Relaxed structures from a DFT study of an O vacancy near the interface of SiO2 on the polar faces of GaN

They can include metastable forms and reference structures, such as a clean host or a free molecule. Learned potentials proposed many of the starting structures, and made any amorphous part.

A reaction's end (FGa79H7N75O72Si33), relaxed in r2SCAN:
267
Lattice="11.4786 0 0 -0.4415 11.4701 0 0.483 -0.349 25.1699" pbc="T T T"
N 2.289 8.867 0.392
N 8.469 7.249 0.509
N 4.581 11.134 0.614
N 9.41 4.224 0.703
N 6.258 4.924 0.709
N 3.249 5.812 0.722
N 0.127 6.531 0.732
N 5.418 8.026 0.742
N 1.897 0.509 0.835
N 1.027 3.515 0.835
N 10.713 9.616 0.826
N 7.723 10.385 0.828
N 10.319 1.226 0.893
N 7.208 1.954 0.874
N 4.129 2.765 0.965
Ga 8.024 5.468 1.249
Ga 4.07 9.366 1.217
Ga 1.882 7.102 1.278
Ga 10.257 7.784 1.262
Ga 7.201 8.581 1.329
Ga 1.035 10.134 1.312
Ga 6.757 0.145 1.37
Ga 3.726 0.927 1.359
Ga 8.984 2.471 1.425
Ga 2.786 4.052 1.403
Ga 11.141 4.786 1.363
Ga 5.025 6.224 1.42
Ga 0.567 1.748 1.495
Ga 5.902 3.232 1.495
Ga 9.45 10.93 1.485
N 8.065 5.525 3.248
N 10.254 7.81 3.248
N 4.089 9.344 3.222
N 6.755 0.149 3.333
N 3.683 0.923 3.331
N 2.773 4.014 3.348
N 11.156 4.757 3.32
N 4.997 6.277 3.345
N 1.902 7.08 3.258
N 7.196 8.568 3.284
N 1.028 10.103 3.271
N 0.587 1.711 3.413
N 8.956 2.468 3.378
N 5.88 3.223 3.419
N 9.42 10.879 3.41
Ga 0.123 6.555 3.908
Ga 8.509 7.289 3.937
Ga 5.419 8.08 3.926
Ga 2.35 8.847 3.937
Ga 10.744 9.574 3.943
Ga 1.916 0.41 3.962
Ga 10.291 1.202 4.02
Ga 7.194 1.929 3.999
Ga 4.093 2.717 3.987
Ga 1.011 3.507 3.99
Ga 9.382 4.27 3.956
Ga 6.331 5.018 3.989
Ga 3.218 5.798 3.954
Ga 7.639 10.346 3.969
Ga 4.548 11.107 3.955
N 1.898 0.402 5.915
N 7.178 1.935 5.938
N 4.083 2.716 5.942
N 1.004 3.483 5.924
N 9.376 4.264 5.91
N 6.312 5.019 5.934
N 3.231 5.783 5.899
N 0.13 6.543 5.88
N 8.509 7.296 5.902
N 5.429 8.071 5.899
N 2.352 8.85 5.897
N 10.752 9.579 5.897
N 7.639 10.344 5.925
N 4.55 11.11 5.92
N 10.291 1.185 5.967
Ga 3.656 0.915 6.55
Ga 8.943 2.472 6.536
Ga 11.153 4.75 6.53
Ga 1.909 7.058 6.508
Ga 10.274 7.811 6.537
Ga 9.418 10.84 6.545
Ga 6.759 0.148 6.566
Ga 0.599 1.693 6.564
Ga 5.863 3.233 6.556
Ga 2.756 4.013 6.557
Ga 8.061 5.527 6.595
Ga 4.989 6.29 6.571
Ga 7.192 8.566 6.571
Ga 4.116 9.331 6.573
Ga 1.018 10.102 6.576
N 1.932 7.056 8.437
N 6.768 0.148 8.524
N 3.647 0.912 8.504
N 0.611 1.679 8.523
N 8.925 2.463 8.465
N 5.849 3.236 8.504
N 2.723 4.02 8.498
N 11.145 4.725 8.475
N 4.993 6.282 8.536
N 10.267 7.808 8.491
N 7.201 8.566 8.538
N 4.131 9.325 8.548
N 9.438 10.821 8.495
N 8.038 5.517 8.56
N 1.02 10.103 8.554
Ga 10.273 1.183 9.017
Ga 0.162 6.53 9.005
Ga 7.168 1.956 9.133
Ga 4.054 2.737 9.066
Ga 9.377 4.228 9.133
Ga 2.339 8.805 9.145
Ga 4.549 11.141 9.125
Ga 1.913 0.406 9.228
Ga 0.981 3.471 9.186
Ga 6.268 4.993 9.241
Ga 3.219 5.782 9.18
Ga 8.516 7.293 9.2
Ga 5.463 8.035 9.209
Ga 10.75 9.553 9.208
Ga 7.677 10.35 9.169
N 10.237 1.189 10.896
N 0.225 6.526 10.872
N 3.99 2.764 10.95
N 7.128 1.958 11.083
N 9.359 4.207 11.073
N 3.23 5.771 11.103
N 2.377 8.803 11.094
N 7.743 10.37 11.118
N 4.537 11.156 11.106
N 0.904 3.437 11.211
N 8.513 7.271 11.179
N 5.486 8.053 11.233
N 10.793 9.49 11.247
N 1.932 0.41 11.291
N 6.217 4.959 11.256
Ga 4.132 9.347 11.484
Ga 11.107 4.847 11.612
Ga 6.801 0.161 11.707
Ga 3.753 1.051 11.745
Ga 0.439 1.58 11.701
Ga 8.924 2.417 11.672
Ga 5.723 3.121 11.726
Ga 10.351 7.6 11.674
Ga 9.54 10.91 11.681
Ga 2.723 4.005 11.794
Ga 8.019 5.451 11.771
Ga 1.897 7.003 11.79
Ga 7.274 8.619 11.886
Ga 1.096 10.035 11.921
Ga 4.914 6.269 11.969
O 10.629 6.036 13.068
O 10.95 0.311 13.191
O 4.886 2.015 13.202
H 2.742 3.943 13.317
H 1.684 6.927 13.297
O 8.923 1.971 13.431
O 6.191 11.281 13.442
O 8.176 5.298 13.561
O 7.41 8.921 13.682
O 1.462 9.742 13.665
O 4.793 6.36 13.798
Si 9.811 0.91 14.256
Si 9.597 5.565 14.25
Si 7.066 10.336 14.404
Si 4.953 2.385 14.809
O 8.485 11.106 14.756
O 6.049 3.602 14.877
O 3.147 8.047 14.934
O 10.123 4.228 14.966
Si 2.373 9.466 14.951
O 3.536 10.611 14.968
Si 3.923 6.641 15.133
O 3.492 2.867 15.306
O 2.813 5.448 15.325
O 9.613 6.803 15.295
O 10.568 1.658 15.471
O 0.965 3.479 15.673
O 6.094 10.206 15.709
O 5.417 1.163 15.753
Si 10.877 3.183 15.937
Si 2.484 3.978 15.915
O 7.354 5.808 16.037
Si 4.729 11.04 15.986
Si 6.767 4.279 16.168
O 1.51 9.547 16.302
Si 8.5 6.913 16.452
O 4.768 6.741 16.557
O 7.897 3.262 16.705
O 8.163 8.492 16.663
O 10.47 9.857 16.849
O 5.612 4.396 17.306
O 10.341 3.319 17.478
O 2.636 4.031 17.501
Si 0.461 9.561 17.502
Si 8.994 9.625 17.488
O 4.232 10.737 17.497
O 8.074 10.942 17.685
Si 5.25 5.881 17.871
O 9.088 6.443 17.883
Si 8.808 3.17 18.053
O 0.473 8.12 18.271
O 0.89 10.751 18.537
O 6.576 6.385 18.706
O 8.546 1.785 18.828
Si 2.713 4.797 18.9
O 4.035 5.745 18.928
Si 4.856 -0.243 19.031
Si 7.983 0.283 19.001
O 9.362 9.175 19.009
O 8.355 4.329 19.098
O 1.407 5.727 19.137
Si 8.114 5.933 19.083
O 6.394 0.219 19.174
O 3.967 1.098 19.255
Si 0.961 7.231 19.539
O 2.841 3.592 19.953
O 3.994 9.995 20.036
Si 1.183 -0.213 20.079
O 2.286 7.944 20.131
Si 3.137 2.043 20.286
O 8.127 11.048 20.346
O 1.682 1.301 20.366
Si 9.418 10.084 20.359
O 8.597 6.601 20.465
O 10.67 11.096 20.48
O 11.236 7.097 20.641
Si 2.829 9.25 20.911
O 1.609 10.3 21.043
Si 9.774 7.345 21.295
F 6.356 4.426 21.455
O 9.491 8.931 21.474
O 4.05 2.203 21.611
H 5.474 4.511 21.793
O 5.281 0.019 22.412
O 3.134 8.702 22.432
Si 4.864 1.514 22.814
O 9.669 6.763 22.83
O 6.067 2.327 23.539
O 4.872 4.575 23.455
O 2.496 5.732 23.481
O 5.486 8.83 23.485
O 9.827 2.292 23.596
O 11.19 4.623 23.584
O 0.841 7.885 23.608
O 1.111 1.234 23.729
O 8.448 4.5 23.662
O 6.969 6.536 23.676
O 7.715 -0.311 23.768
O 8.251 8.636 23.801
Si 2.182 8.753 23.762
O 1.788 10.319 23.791
Ga 5.543 10.601 23.8
O 9.872 10.684 23.795
Ga 6.64 4.116 23.856
Ga 0.752 6.069 23.934
Si 8.518 7.053 23.937
O 3.683 1.21 23.95
Si 9.868 3.825 24.05
Ga 10.848 0.914 24.091
Si 3.957 5.716 24.114
Si 5.627 7.411 24.156
Si 8.42 10.165 24.222
Si 2.342 0.378 24.252
H 7.649 1.59 25.017
H 1.485 3.091 24.984
H 11.14 9.343 24.975
H 4.685 2.438 25.12

A reaction's end (FGa79H7N75O72Si33), relaxed in r2SCAN:
267
Lattice="11.4786 0 0 -0.4415 11.4701 0 0.483 -0.349 25.1699" pbc="T T T"
N 2.269 8.87 0.388
N 8.487 7.248 0.52
N 5.383 7.968 0.574
N 4.584 11.162 0.614
N 9.381 4.203 0.696
N 6.259 4.905 0.743
N 3.195 5.772 0.729
N 0.101 6.511 0.718
N 10.707 9.598 0.837
N 7.702 10.37 0.826
N 1.886 0.494 0.85
N 10.306 1.204 0.913
N 7.195 1.946 0.893
N 1.002 3.493 0.851
N 4.109 2.755 0.972
Ga 4.103 9.332 1.098
Ga 8.022 5.465 1.263
Ga 5.012 6.246 1.348
Ga 1.848 7.103 1.278
Ga 10.249 7.775 1.279
Ga 7.129 8.552 1.273
Ga 1.026 10.124 1.327
Ga 6.753 0.135 1.393
Ga 3.715 0.912 1.37
Ga 8.972 2.454 1.439
Ga 2.755 4.014 1.443
Ga 11.115 4.766 1.363
Ga 0.551 1.726 1.512
Ga 5.884 3.214 1.521
Ga 9.433 10.904 1.496
N 1.886 7.07 3.248
N 7.173 8.553 3.248
N 4.086 9.332 3.169
N 6.747 0.14 3.345
N 3.671 0.913 3.339
N 11.141 4.745 3.32
N 8.056 5.516 3.251
N 4.978 6.268 3.3
N 10.246 7.799 3.256
N 1.018 10.093 3.28
N 0.574 1.697 3.427
N 8.945 2.458 3.389
N 5.865 3.21 3.434
N 2.757 3.998 3.369
N 9.406 10.862 3.418
Ga 3.212 5.792 3.942
Ga 0.111 6.543 3.913
Ga 8.491 7.287 3.925
Ga 5.399 8.069 3.898
Ga 2.357 8.84 3.915
Ga 4.535 11.083 3.94
Ga 1.906 0.398 3.971
Ga 10.277 1.186 4.028
Ga 7.184 1.918 4.011
Ga 4.081 2.701 4.003
Ga 0.991 3.495 4.001
Ga 9.368 4.261 3.964
Ga 6.309 5.019 3.974
Ga 10.737 9.563 3.951
Ga 7.623 10.322 3.962
N 1.89 0.394 5.922
N 7.169 1.927 5.946
N 0.992 3.475 5.931
N 9.366 4.257 5.914
N 6.3 5.015 5.923
N 3.223 5.776 5.889
N 0.121 6.534 5.88
N 8.498 7.291 5.893
N 5.419 8.062 5.88
N 2.347 8.842 5.882
N 10.744 9.571 5.902
N 7.629 10.332 5.92
N 4.54 11.099 5.912
N 10.28 1.175 5.973
N 4.073 2.707 5.952
Ga 8.934 2.464 6.54
Ga 11.142 4.744 6.534
Ga 1.903 7.052 6.5
Ga 10.263 7.803 6.534
Ga 9.407 10.829 6.546
Ga 6.749 0.136 6.562
Ga 3.65 0.903 6.552
Ga 0.59 1.683 6.568
Ga 5.855 3.229 6.555
Ga 2.747 4.008 6.556
Ga 8.049 5.523 6.589
Ga 4.979 6.286 6.564
Ga 7.179 8.557 6.564
Ga 4.109 9.321 6.565
Ga 1.014 10.091 6.573
N 1.926 7.051 8.429
N 6.761 0.141 8.522
N 3.642 0.906 8.505
N 0.604 1.673 8.525
N 8.918 2.458 8.467
N 5.843 3.233 8.503
N 2.716 4.016 8.497
N 11.138 4.72 8.477
N 4.987 6.278 8.531
N 10.259 7.803 8.489
N 7.193 8.561 8.533
N 4.125 9.319 8.542
N 9.431 10.815 8.496
N 8.031 5.514 8.555
N 1.014 10.096 8.551
Ga 10.265 1.177 9.018
Ga 0.157 6.527 9.001
Ga 7.161 1.95 9.132
Ga 4.048 2.732 9.064
Ga 9.369 4.225 9.132
Ga 2.334 8.799 9.14
Ga 4.543 11.134 9.125
Ga 1.907 0.4 9.227
Ga 0.974 3.465 9.187
Ga 6.262 4.989 9.237
Ga 3.213 5.779 9.176
Ga 8.508 7.289 9.198
Ga 5.457 8.031 9.205
Ga 10.745 9.547 9.206
Ga 7.67 10.344 9.169
N 10.232 1.186 10.896
N 3.986 2.761 10.95
N 0.224 6.524 10.867
N 7.124 1.955 11.082
N 9.355 4.207 11.072
N 3.226 5.769 11.1
N 2.372 8.8 11.089
N 7.738 10.368 11.118
N 4.534 11.152 11.109
N 0.9 3.434 11.211
N 8.508 7.272 11.177
N 5.483 8.052 11.228
N 10.791 9.488 11.248
N 1.929 0.408 11.287
N 6.216 4.957 11.25
Ga 4.126 9.342 11.484
Ga 11.104 4.845 11.607
Ga 6.798 0.16 11.707
Ga 3.748 1.049 11.742
Ga 0.434 1.576 11.702
Ga 8.92 2.416 11.67
Ga 5.72 3.12 11.726
Ga 10.348 7.597 11.67
Ga 9.536 10.908 11.681
Ga 2.718 4.003 11.793
Ga 8.015 5.452 11.77
Ga 1.894 7.002 11.786
Ga 7.269 8.619 11.89
Ga 1.096 10.035 11.918
Ga 4.915 6.267 11.959
O 10.631 6.042 13.061
O 10.955 0.317 13.189
O 4.89 2.032 13.206
H 2.735 3.946 13.316
H 1.684 6.935 13.296
O 6.639 -0.17 13.448
O 8.931 1.981 13.432
O 8.177 5.318 13.561
O 7.403 8.934 13.686
O 1.491 9.767 13.66
O 4.818 6.359 13.786
Si 9.602 5.577 14.246
Si 9.819 0.921 14.256
Si 7.069 10.352 14.409
Si 4.965 2.409 14.812
O 8.493 11.117 14.757
O 6.067 3.619 14.878
O 3.194 8.075 14.903
Si 2.397 9.483 14.947
O 10.124 4.235 14.957
O 3.542 10.643 14.993
Si 3.952 6.661 15.119
O 3.508 2.9 15.312
O 2.828 5.482 15.313
O 9.635 6.814 15.291
O 10.584 1.672 15.466
O 0.977 3.506 15.657
O 6.102 10.232 15.721
O 5.43 1.192 15.76
Si 10.892 3.2 15.927
Si 2.494 4.014 15.907
O 7.39 5.812 16.045
Si 4.741 11.071 16.004
Si 6.788 4.287 16.173
O 1.527 9.524 16.296
O 4.806 6.763 16.536
Si 8.529 6.925 16.454
O 7.909 3.261 16.711
O 8.183 8.502 16.658
O 10.495 9.862 16.862
O 5.633 4.418 17.309
O 10.359 3.343 17.469
O 2.632 4.084 17.492
Si 0.491 9.572 17.505
Si 9.014 9.632 17.491
O 4.248 10.784 17.52
O 8.102 10.955 17.689
Si 5.282 5.913 17.86
O 9.125 6.463 17.886
Si 8.831 3.183 18.052
O 0.51 8.152 18.307
O 0.929 10.774 18.521
O 6.612 6.407 18.698
O 8.591 1.799 18.836
Si 2.744 4.843 18.893
O 4.059 5.794 18.905
Si 8.018 0.3 19.006
O 9.363 9.166 19.01
Si 4.89 -0.21 19.057
O 8.367 4.343 19.095
Si 8.147 5.953 19.081
O 6.428 0.26 19.175
O 1.448 5.774 19.162
O 3.996 1.122 19.318
Si 0.999 7.27 19.577
O 2.873 3.629 19.93
O 4.052 10.012 20.05
Si 1.207 -0.18 20.056
O 2.295 7.997 20.212
O 1.643 1.361 20.297
Si 3.109 2.082 20.286
O 8.16 11.058 20.349
Si 9.438 10.076 20.357
O 8.63 6.587 20.483
O 10.706 11.067 20.47
O 11.261 7.106 20.658
Si 2.878 9.314 20.946
O 1.687 10.406 21.043
Si 9.803 7.344 21.308
O 9.504 8.928 21.475
O 3.919 2.234 21.676
F 5.292 7.03 22.197
O 5.365 0.11 22.347
O 3.177 8.839 22.494
Si 4.813 1.539 22.803
O 9.735 6.774 22.857
O 4.991 4.758 23.524
O 2.345 5.295 23.481
O 0.957 7.755 23.54
O 9.793 2.221 23.615
O 5.968 2.383 23.565
O 8.402 4.389 23.595
O 11.115 4.563 23.554
O 5.585 9.023 23.58
O 7.094 6.522 23.688
Si 5.736 7.472 23.688
O 7.791 -0.22 23.773
O 1.119 1.258 23.752
O 8.289 8.663 23.784
Si 2.174 8.76 23.78
O 1.616 10.28 23.834
O 9.914 10.655 23.823
Ga 5.591 10.777 23.813
Ga 0.692 5.979 23.921
O 3.696 1.083 23.956
Si 9.816 3.76 24.04
Ga 6.636 4.106 23.964
Si 8.591 7.096 23.962
Ga 10.862 0.892 24.111
Si 3.753 5.479 24.147
H 4.168 6.99 24.092
Si 8.436 10.19 24.23
Si 2.308 0.339 24.268
H 7.663 1.572 25.037
H 1.473 3.067 24.999
H 11.127 9.354 24.989
H 4.684 2.422 25.127

A reaction's end (FGa79H7N75O72Si33), relaxed in r2SCAN:
267
Lattice="11.4786 0 0 -0.4415 11.4701 0 0.483 -0.349 25.1699" pbc="T T T"
N 2.294 8.86 0.392
N 8.476 7.241 0.506
N 4.587 11.124 0.612
N 9.418 4.215 0.704
N 6.271 4.915 0.708
N 3.254 5.808 0.727
N 0.135 6.522 0.735
N 5.425 8.014 0.736
N 1.902 0.5 0.838
N 1.034 3.507 0.837
N 10.718 9.608 0.827
N 7.729 10.378 0.829
N 10.325 1.219 0.896
N 7.214 1.944 0.875
N 4.137 2.758 0.964
Ga 8.028 5.46 1.247
Ga 4.078 9.355 1.212
Ga 1.893 7.093 1.278
Ga 10.264 7.775 1.259
Ga 7.205 8.572 1.325
Ga 1.04 10.125 1.313
Ga 6.761 0.137 1.369
Ga 3.733 0.92 1.352
Ga 8.988 2.464 1.427
Ga 2.795 4.047 1.4
Ga 11.149 4.777 1.365
Ga 5.034 6.21 1.413
Ga 0.575 1.741 1.496
Ga 5.91 3.229 1.492
Ga 9.456 10.923 1.486
N 8.073 5.519 3.25
N 10.259 7.804 3.248
N 4.094 9.337 3.22
N 6.76 0.143 3.333
N 3.688 0.917 3.329
N 2.779 4.007 3.348
N 11.162 4.75 3.322
N 5.003 6.271 3.344
N 1.907 7.075 3.26
N 7.202 8.562 3.283
N 1.033 10.097 3.273
N 0.592 1.705 3.415
N 8.961 2.462 3.38
N 5.885 3.216 3.42
N 9.425 10.873 3.411
Ga 0.128 6.55 3.907
Ga 8.515 7.283 3.935
Ga 5.424 8.073 3.922
Ga 2.356 8.841 3.936
Ga 10.749 9.568 3.942
Ga 1.922 0.404 3.96
Ga 10.296 1.196 4.019
Ga 7.198 1.923 3.998
Ga 4.098 2.711 3.985
Ga 1.017 3.502 3.99
Ga 9.387 4.265 3.957
Ga 6.336 5.012 3.986
Ga 3.224 5.792 3.95
Ga 7.643 10.339 3.968
Ga 4.552 11.101 3.952
N 1.902 0.398 5.916
N 7.183 1.93 5.939
N 4.087 2.711 5.942
N 1.008 3.479 5.925
N 9.381 4.26 5.912
N 6.317 5.015 5.934
N 3.235 5.779 5.899
N 0.134 6.539 5.881
N 8.513 7.292 5.903
N 5.434 8.067 5.899
N 2.357 8.845 5.898
N 10.755 9.575 5.899
N 7.644 10.339 5.926
N 4.554 11.105 5.92
N 10.294 1.18 5.968
Ga 3.661 0.91 6.548
Ga 8.947 2.467 6.535
Ga 11.157 4.746 6.528
Ga 1.913 7.053 6.507
Ga 10.278 7.807 6.536
Ga 9.422 10.836 6.544
Ga 6.763 0.143 6.565
Ga 0.603 1.689 6.562
Ga 5.867 3.229 6.553
Ga 2.761 4.009 6.554
Ga 8.065 5.523 6.593
Ga 4.993 6.286 6.569
Ga 7.196 8.562 6.57
Ga 4.12 9.326 6.572
Ga 1.023 10.098 6.574
N 1.934 7.052 8.437
N 6.771 0.145 8.525
N 3.65 0.909 8.504
N 0.613 1.676 8.523
N 8.928 2.46 8.465
N 5.852 3.234 8.504
N 2.727 4.017 8.497
N 11.148 4.723 8.475
N 4.996 6.279 8.537
N 10.269 7.806 8.493
N 7.204 8.563 8.54
N 4.134 9.321 8.549
N 9.44 10.819 8.497
N 8.041 5.515 8.561
N 1.022 10.1 8.554
Ga 10.275 1.181 9.018
Ga 0.165 6.528 9.004
Ga 7.171 1.953 9.132
Ga 4.057 2.734 9.064
Ga 9.38 4.225 9.13
Ga 2.341 8.802 9.143
Ga 4.551 11.138 9.123
Ga 1.915 0.404 9.225
Ga 0.984 3.468 9.183
Ga 6.27 4.99 9.239
Ga 3.222 5.779 9.178
Ga 8.518 7.29 9.2
Ga 5.466 8.032 9.208
Ga 10.752 9.551 9.207
Ga 7.68 10.348 9.17
N 10.238 1.188 10.899
N 3.992 2.762 10.95
N 0.225 6.524 10.873
N 7.13 1.957 11.084
N 9.361 4.206 11.07
N 3.231 5.77 11.103
N 2.378 8.801 11.094
N 7.745 10.37 11.121
N 4.539 11.154 11.107
N 0.907 3.435 11.209
N 8.514 7.27 11.184
N 5.488 8.051 11.235
N 10.794 9.491 11.249
N 1.933 0.409 11.29
N 6.218 4.958 11.257
Ga 4.133 9.344 11.481
Ga 11.109 4.843 11.609
Ga 6.801 0.16 11.703
Ga 3.753 1.049 11.742
Ga 0.441 1.58 11.7
Ga 8.925 2.418 11.672
Ga 5.724 3.12 11.724
Ga 10.353 7.601 11.67
Ga 9.542 10.911 11.686
Ga 2.724 4.003 11.793
Ga 8.021 5.448 11.769
Ga 1.898 7.002 11.788
Ga 7.275 8.62 11.889
Ga 1.098 10.035 11.916
Ga 4.915 6.268 11.969
O 10.637 6.019 13.074
O 10.95 0.322 13.201
O 4.881 2.021 13.206
H 2.737 3.942 13.317
H 1.682 6.928 13.296
O 6.636 -0.171 13.444
O 8.934 1.992 13.438
O 8.179 5.281 13.56
O 7.406 8.932 13.686
O 1.454 9.75 13.664
O 4.787 6.356 13.8
Si 9.596 5.565 14.25
Si 9.812 0.924 14.263
Si 7.065 10.35 14.404
Si 4.943 2.39 14.812
O 8.483 11.12 14.761
O 6.042 3.605 14.886
O 3.141 8.053 14.924
Si 2.367 9.473 14.946
O 10.109 4.25 15.015
O 3.534 10.615 14.965
Si 3.911 6.646 15.129
O 3.482 2.875 15.309
O 2.8 5.455 15.328
O 9.591 6.826 15.271
O 10.552 1.671 15.493
O 0.955 3.486 15.709
O 6.094 10.219 15.711
O 5.407 1.17 15.758
Si 2.479 3.986 15.928
Si 10.867 3.193 15.966
O 7.326 5.835 16.018
Si 4.723 11.046 15.986
Si 6.748 4.305 16.168
O 1.506 9.549 16.299
Si 8.484 6.925 16.43
O 4.75 6.758 16.557
O 7.885 3.31 16.738
O 8.157 8.499 16.679
O 10.467 9.863 16.853
O 5.6 4.419 17.312
O 10.323 3.325 17.514
O 2.651 4.044 17.51
Si 0.461 9.561 17.501
Si 8.992 9.639 17.493
O 4.224 10.737 17.495
O 8.084 10.967 17.691
O 9.078 6.406 17.85
Si 5.23 5.903 17.872
Si 8.791 3.184 18.078
O 0.465 8.117 18.265
O 0.891 10.747 18.537
O 6.569 6.405 18.699
O 8.504 1.81 18.862
Si 2.715 4.803 18.916
O 4.027 5.766 18.937
Si 4.84 -0.238 19.028
Si 7.97 0.287 19.01
O 9.346 9.18 19.013
O 1.402 5.728 19.14
Si 8.106 5.971 19.07
O 6.383 0.216 19.172
O 3.959 1.109 19.241
O 8.325 4.339 19.166
Si 0.959 7.235 19.537
O 2.834 3.594 19.96
O 3.978 10.003 20.033
Si 1.179 -0.21 20.077
O 2.278 7.953 20.128
Si 3.133 2.045 20.289
O 1.675 1.304 20.355
O 8.595 6.627 20.45
Si 9.414 10.093 20.362
O 8.12 11.055 20.352
O 10.661 11.109 20.466
O 11.23 7.101 20.633
H 7.465 3.946 20.762
Si 2.82 9.255 20.916
O 1.596 10.302 21.047
Si 9.777 7.357 21.298
F 6.759 4.088 21.369
O 9.496 8.943 21.476
O 4.035 2.169 21.615
O 5.282 -0.001 22.404
O 3.132 8.706 22.431
Si 4.867 1.496 22.813
O 9.662 6.754 22.817
O 6.083 2.283 23.541
O 4.895 4.537 23.494
O 2.51 5.705 23.484
O 5.491 8.818 23.482
O 9.839 2.287 23.588
O 11.189 4.622 23.581
O 0.851 7.866 23.605
O 1.12 1.229 23.73
O 8.451 4.482 23.659
O 6.979 6.533 23.663
O 7.721 -0.321 23.763
Ga 6.636 4.084 23.82
O 8.266 8.632 23.8
Si 2.184 8.743 23.766
O 1.775 10.306 23.798
Ga 5.548 10.589 23.795
O 9.879 10.682 23.795
Ga 0.773 6.049 23.939
Si 8.521 7.048 23.937
O 3.694 1.183 23.957
Ga 10.857 0.91 24.096
Si 9.873 3.818 24.053
Si 3.978 5.683 24.106
Si 5.63 7.393 24.145
Si 8.428 10.161 24.224
Si 2.346 0.366 24.255
H 7.65 1.583 25.018
H 1.494 3.082 24.986
H 11.146 9.338 24.976
H 4.696 2.438 25.119
